DFT results

Interstitial F at the Ga core of the 30° Shockley partial in GaSb [F-43m] (Burgers vector 1/6⟨112⟩, line along ⟨110⟩, glide plane (111), core structure: glide set, with its core atoms paired along the line, one defect per 17.3 Å of line) was studied in HSE06 on r2SCAN geometries (remark: the same calculation in r2SCAN missed its lab check in Si; includes the potential of a charged line, which depends on the cell; an electronic state is unsure), where its defect–dislocation interaction energy at E_F = E_g/2 above the VBM, attraction counted as positive, charge +1 at the core and -1 in bulk equals 1.38 eV.